DFT results

Formula  Symmetry  Theory  Average electronic part of the relative permittivity  Polarization-averaged long-wavelength refractive index
Ag₃NO₃S  No. 161  PBEsol  5.176  2.275